Calculated properties

Task: estimate the HSE12s result for a (100) thin film of WPd<sub>3</sub> (~9 Å thick ({0001} of the parent hexagonal lattice), outermost Pd replaced by Ni).
Answer: calculated band gap 0.00 eV

Q: What does PET-OMat-S (machine-learned potential) give for the neutral point defect H<sub>i</sub> in Mn<sub>5</sub>BGe<sub>3</sub> (P6<sub>3</sub>/mcm, no. 193) (36-atom host supercell, chemical potentials taken from the elemental phases)?
A: The E<sub>f</sub> is 0.69 eV.

Task: estimate the DFT-HSE06 result for a (010) slab of SrS<sub>3</sub> (Aea2, no. 41) (4.0 Å thin film).
Answer: calculated lowest direct bandgap 2.576 eV

Q: What does rev-vdW-DF2 give for the point defect Sn<sub>Ge</sub> (site 1 of 5) in VMo<sub>3</sub>Ge<sub>5</sub>Si<sub>3</sub> (Pm, no. 6) (1/10 substitution)?
A: The electronic density of states near the Fermi level (within about 0.4 eV) is 0.283 states/eV per atom.

Task: estimate the HISS+SOC result for a (110) slab of Tl<sub>4</sub>ZrTe<sub>4</sub> (C2/m, no. 12) (16.2 Å thin film).
Answer: conduction band minimum below the vacuum level 3.51 eV

Task: estimate the DFT (LDA) result for a (100)-oriented tetragonal URu2Si2 surface (I4/mmm) (4.1-Å-thick slab) (remark: not the ground state).
Answer: electronic density of states near the Fermi level (within about 0.2 eV) 1.799 states/eV per atom, near-E<sub>F</sub> spin polarization 49.69 % and largest single-site spin moment (m<sub>max</sub>) 1.582 Bohr magnetons

Q: What does DFT (LDA) give for N<sub>2</sub>H<sub>3</sub>I<sub>3</sub> (P2<sub>1</sub>/m, no. 11)?
A: The calculated widest band gap in the vicinity of the Fermi level is 0.666 eV and the calculated E<sub>LUMO</sub> − E<sub>HOMO</sub> is 0.666 eV.

Q: What does DFT-PBEsol give for the neutral point defect B<sub>i</sub> in YB<sub>2</sub>C<sub>2</sub> (P4/mbm, no. 127) (40-atom supercell)?
A: The electronic density of states near the Fermi level (within about 0.4 eV) is 0.148 states/eV per atom.

Task: estimate the DFT-r2SCAN result for the (101) surface of Nb3B2 (P4/mbm) (7.2 Å film).
Answer: average nearest-neighbor distance ⟨d<sub>NN</sub>⟩ 2.162 Å, distance between the top and bottom atomic planes of the slab 6.482 Å and shortest interatomic distance 1.787 Å

Task: estimate the DFT-r2SCAN result for Co<sub>3</sub>RuNi<sub>4</sub>Si<sub>4</sub> (Pm, no. 6).
Answer: Hill-averaged Poisson ratio 0.316, polycrystalline longitudinal sound velocity 6.438 km/s, v<sub>t</sub> (polycrystal) 3.337 km/s and θ<sub>D</sub> from elastic constants 499.2 K

Task: estimate the DFT (LDA) result for the (10-10) surface of La6In2Sb (P-62m) (15.1 Å film).
Answer: E<sub>vac</sub> − E<sub>F</sub> 3.04 eV

Task: estimate the DFT-PBEsol result for a neutral Zr-on-Hf antisite in HfZrAs2S2 (C2) (30-atom cell).
Answer: electronic density of states near the Fermi level (within about 0.4 eV) 0.189 states/eV per atom

Q: What does HSE06+D3 give for a sheet of TeSe2 (C2) (1 layer)?
A: The calculated lowest direct bandgap is 2.756 eV and the directional harmonic mean hole mass ⟨1/m<sub>h</sub>*⟩⁻¹ is 1.314 mₑ.

Task: estimate the optPBE-vdW result for BaCu<sub>2</sub>GaS<sub>4</sub> (I-42m, no. 121).
Answer: electronic density of states near the Fermi level (within about 0.4 eV) 0.427 states/eV per atom

Q: What does BEEF-vdW give for BaSrMgZnN (Pmmm, no. 47)?
A: The formation energy is -0.33 eV per atom.

Q: What does DFT-r2SCAN give for Ru<sub>2</sub>Co<sub>2</sub>Cu<sub>4</sub>Al<sub>7</sub>Cd (I4mm, no. 107) (well-separated dopants) (remark: doubtful: the reference from which the result counts may be unsound)?
A: The pair association energy (negative favors association) is -0.767 eV.

Task: estimate the DFT-PBEsol result for Co<sub>4</sub>InS<sub>8</sub> (F-43m, no. 216).
Answer: bulk modulus B 81 GPa

Task: estimate the DFT-r2SCAN result for a (010) slab of Ca<sub>5</sub>MnP<sub>4</sub> (Cm, no. 8) (8.1 Å thin film) (remark: not the ground state).
Answer: E<sub>vac</sub> − E<sub>VBM</sub> 3.28 eV

Task: estimate the DFT-HSE06 result for S substituting for C in rock-salt TiC (Fm-3m) (1 in 27).
Answer: electronic density of states near the Fermi level (within about 0.4 eV) 0.129 states/eV per atom

Task: estimate the DFT-r2SCAN result for the point defect Na<sub>Sr</sub> in Sr<sub>2</sub>Pd<sub>4</sub>GeAs<sub>3</sub> (C222, no. 21) (1/6 substitution).
Answer: substitutional energy 2.05 eV

Q: What does PET-MAD-S 1.6 (machine-learned potential) give for the neutral point defect Vac<sub>C</sub> (next to 1 Si and 3 Ti) in TiSi<sub>2</sub>NbC<sub>4</sub> (P3m1, no. 156) (32-atom host supercell, chemical potentials taken from the elemental phases)?
A: The E<sub>f</sub> is 1.60 eV.

Task: estimate the optPBE-vdW result for a (100) slab of BaCoRhGe<sub>2</sub> (I-4m2, no. 119) (8.1 Å thin film).
Answer: electronic density of states near the Fermi level (within about 0.2 eV) 0.637 states/eV per atom

Q: What does DFT-r2SCAN give for a neutral Si vacancy (next to 2 Ge and 2 Si) in GeSi3 (Pmm2) (32-atom cell)?
A: The mean radial displacement of the defect's first coordination shell (positive outward) is -0.194 Å and the max. displacement of host atoms is 0.275 Å.

Task: estimate the DFT-HSE06 result for the point defect Au<sub>Pd</sub> in MgRh<sub>2</sub>PdB (P2/m, no. 10) (1/6 substitution).
Answer: electronic density of states near the Fermi level (within about 0.4 eV) 0.573 states/eV per atom

Task: estimate the DFT-r2SCAN result for the neutral point defect Vac<sub>N</sub> (site 4 of 4) in ordered Ga<sub>0.25</sub>Al<sub>0.75</sub>N (Cc, no. 9) (32-atom supercell).
Answer: mean radial displacement of the defect's first coordination shell (positive outward) -0.029 Å and max. displacement of host atoms 0.101 Å

Task: estimate the PBEsol+DMFT result for the (110) surface of Fe2AlSi (P4/mmm) (7.9 Å film).
Answer: highest long-lived on-site d-electron moment in the paramagnetic (PM) phase 0.975 Bohr magnetons, maximum instantaneous local moment of a d shell 1.914 Bohr magnetons and quasiparticle mass renormalization 1.921

Q: What does DFT-r2SCAN give for a (101) slab of CdO (I4/m, no. 87) (10.4 Å thin film)?
A: The E<sub>vac</sub> − E<sub>VBM</sub> is 5.86 eV.

Task: estimate the DFT-r2SCAN result for the point defect Mn<sub>Mg</sub> in Mg<sub>3</sub>Pd<sub>2</sub>Ag<sub>3</sub> (P-62m, no. 189) (1/9 substitution).
Answer: lattice parameter a 7.277 Å, lattice constant c 2.981 Å, average bond length at the dopant site (12 nearest neighbors) 2.868 Å and volumetric strain based on volume per atom -0.507 %

Task: estimate the PET-MAD-S 1.6 (machine-learned potential) result for the neutral point defect Zn<sub>Au</sub> (14-fold site) in CaAu<sub>6</sub>Zn<sub>6</sub> (P6/mmm, no. 191) (39-atom host supercell, chemical potentials taken from the elemental phases).
Answer: E<sub>f</sub> 0.41 eV

Task: estimate the DFT-HSE06 result for the neutral point defect Va<sub>Pt</sub> in V<sub>6</sub>PtNi (Pm-3, no. 200) (32-atom supercell).
Answer: electronic density of states near the Fermi level (within about 0.4 eV) 0.798 states/eV per atom

Task: estimate the DFT-HSE06 result for the neutral point defect Sn<sub>i</sub> in Sn<sub>3</sub>BiTe<sub>4</sub> (R-3m, no. 166) (32-atom host supercell, chemical potentials taken from the elemental phases) (remark: doubtful: it includes the strain energy of another functional's geometry).
Answer: E<sub>f</sub> 1.71 eV

Task: estimate the vdW-DF-cx result for a (100) slab of CaRhPtGa<sub>2</sub> (P4/nmm, no. 129) (8.5 Å thin film).
Answer: electronic density of states near the Fermi level (within about 0.2 eV) 0.405 states/eV per atom